Computed values

## monoclinic HfO2 [P21/c], As on O's site, charge 0, spin 1/2, on the O site with 3 Hf at a mean 2.08 Å, about C1 symmetry, nucleus: Hf with 6 O at 2.06 to 2.28 Å and 1 As at 2.50 Å, 2.5 Å from the atom with the most spin
DD-PBE0 on HSE06 geometries results
remark: this charge is never the stable one; the isotropic part lacks core polarization
Hf-177 isotropic HFCC: 87.9 MHz
axial hyperfine constant b of hafnium-177 with A∥ = a + 2b: 8.31 MHz